1. β-bismuth orthoniobate, point defect Si_O (site 6 of 8), 1 in every 16 substituted: r²SCAN ΔE_sub 7.03 eV
2. Zr2MoHfSe8 (C2/m): r²SCAN+rVV10 cell volume per atom 24.0 Å3/atom
3. Ga3ZnRh4La2 (P-4m2): HISS density of states N(E) averaged over approximately E_F ± 0.4 eV 0.357 states/eV per atom
4. Th3P4-type La3Te4, neutral point defect V_Te, supercell of 28 atoms: r²SCAN average outward relaxation of the first-neighbor shell around the defect 0.011 Å, maximum displacement of a host atom from its unrelaxed position 0.287 Å
5. Pd8AuZn2 (C2/m), (001) surface, 11.8 Å film: HISS (remark: doubtful: it includes the strain energy of another functional's geometry) E_surf 1.55 J/m²
6. MoZnF6 (R-3): GAM calculated energy band gap 0.23 eV
7. CdBeSe2 (I-42d), neutral point defect V_Be, supercell of 32 atoms: HSE12s calculated max. energy gap near E_F 2.590 eV, calculated HOMO-LUMO gap 0.000 eV
8. Ni4PtFeMn4(110) (P4/m), 14.1 Å thick film: r²SCAN density of states N(E) averaged over approximately E_F ± 0.2 eV 0.458 states/eV per atom, degree of spin polarisation around E_F -32.76 %, largest single-site spin moment (m_max) 4.204 Bohr magnetons
9. InAl4P3Sb2 (R3m), (11-20) surface, 6.2 Å film: sX-LDA calculated direct gap E_g,dir 0.547 eV
10. In2Pt4YCa(11-20) (P-6m2), 11.3 Å thick film: HSE12 (remark: doubtful) density of states N(E) averaged over approximately E_F ± 0.2 eV 0.295 states/eV per atom
11. HgC4N2H4Br2 (C2/m), neutral point defect V_C, supercell of 26 atoms: r²SCAN+D3(BJ) (remark: doubtful: the result may have an error that comes from the set-up or the analysis) average outward relaxation of the first-neighbor shell around the defect -1.035 Å
12. Al3As2Sb(10-10) (P6_3mc), 7.1 Å thick film: HSE06 valence band maximum below the vacuum level 5.23 eV
13. copper(I) tetracyanoborate (P-43m), point defect Bi_C, 1 in every 16 substituted: HISS (remark: doubtful: the result may have an error that comes from the set-up or the analysis) calculated max. energy gap near E_F 1.715 eV
14. Cu2Ag (I4/mmm): rev-vdW-DF2 density of states N(E) averaged over approximately E_F ± 0.2 eV 0.286 states/eV per atom, ⟨v_F⟩ 10.39 10⁵ m/s
15. Ag12CuZn2 (Immm): r²SCAN mass per unit volume 9.990 g/cm³, mean nearest-neighbour distance 2.799 Å, average bond length from Cu to its 12 closest atoms 2.813 Å, average bond length from Zn to its 12 closest atoms 2.843 Å
16. ZrTi2Ni9 (R-3m), (0001) surface, 12.5 Å film: r²SCAN+SOC calculated energy band gap 0.00 eV
17. MoCoGa (F-43m): TM calculated HOMO-LUMO gap 0.033 eV
18. TiHf3S5Se3, neutral point defect V_Se (site 1 of 3) in a sheet, supercell of 36 atoms: HSE06 (remark: doubtful) valence band maximum below the vacuum level 5.69 eV
19. Ti5Ge3 (Fmmm), neutral point defect H_i, supercell of 32 atoms: r²SCAN density of states N(E) averaged over approximately E_F ± 0.4 eV 0.942 states/eV per atom
20. Heusler AlCo2Ti, point defect Ru_Ti, 1 in every 8 substituted: r²SCAN density of states N(E) averaged over approximately E_F ± 0.4 eV 0.305 states/eV per atom, degree of spin polarisation around E_F 82.61 %, total spin magnetic moment of the cell 12 Bohr magnetons, largest single-site spin moment (m_max) 1.423 Bohr magnetons
21. ordered SnS1.2Se0.8 (Cm), point defect Al_Sn (next to 6 S), 1 in every 10 substituted: r²SCAN+D3(BJ)-ATM+SOC (remark: doubtful: it includes the strain energy of another functional's geometry) ΔE_sub -0.51 eV
22. Ga4In2Te3SSe2 (Cm): PET-OMat-S+D3(BJ) (machine-learned potential) heat of formation -0.40 eV per atom
23. tantalum monophosphide (I4_1md): r²SCAN cell volume per atom 15.7 Å3/atom
24. La2CrAl3 (P63/mmc), (10-10) surface, 14.8 Å film: N12 density of states N(E) averaged over approximately E_F ± 0.2 eV 0.826 states/eV per atom, degree of spin polarisation around E_F -3.81 %, largest single-site spin moment (m_max) 2.868 Bohr magnetons
25. Ni3CuSn3 (Cm), (010) surface, 6.1 Å film: HSE06 (remark: doubtful: it includes the strain energy of another functional's geometry) E_surf 1.07 J/m²
26. AlCo2Si, thin (110)-oriented layer, approximately 8 Å thick, indexed in the ordered unit cell, with In on the outermost Al sites: GAM density of states N(E) averaged over approximately E_F ± 0.2 eV 0.685 states/eV per atom, largest single-site spin moment (m_max) 0.651 Bohr magnetons
27. GaCuZr (F-43m), point defect Hf_Zr, 1 in every 8 substituted: r²SCAN-L density of states N(E) averaged over approximately E_F ± 0.4 eV 0.228 states/eV per atom
28. Y3La2 (R-3m): vdW-DF2 heat of formation 0.02 eV per atom
29. W2Ti2C3 (C2/m): SOGGA (remark: doubtful: it includes the strain energy of another functional's geometry) heat of formation -0.59 eV per atom
30. Co2Zr2Sc3, thin (001)-oriented layer, thickness ≈ 15 Å, indices referred to the ordered cell: MS-PBEl vacuum work function 2.65 eV
31. Y2Si2O7 (P21/m), Nb substituting for Si (site 2 of 2), 1 in 8: LDA total spin magnetic moment of the cell 1 Bohr magnetons, largest single-site spin moment (m_max) 0.631 Bohr magnetons
32. ZnRh2Y3Mg3(10-10) (P-62m), 12.8 Å thick film: SOGGA (remark: doubtful: it includes the strain energy of another functional's geometry) E_surf 1.33 J/m²